Computed values

When a (112̄0)-oriented surface of rhombohedral zinc monoselenide (ZnSe) (space group R3m, rhombohedral) (film thickness 9.9 Å) is calculated with HSEsol, the calculated smallest direct gap is 2.835 eV. In experiments on bulk ZnSe (F-43m), the band gap is 2.7 eV (bulk).

We ran HISS on the (010) surface of In2PAs (space group Pmn21) (17.0 Å film) and found that its calculated smallest direct gap is 1.597 eV.

We ran MGGAC on the (11-20) surface of InSbTe2 (space group R3m) (8.6 Å film) and found that its calculated smallest direct gap is 0.672 eV.

When an atomically thin sheet of rhombohedral PbAt₂ (space group R3̄m, rhombohedral) (3-layer slab) is calculated with LDA (VWN), the calculated smallest direct gap is 1.623 eV.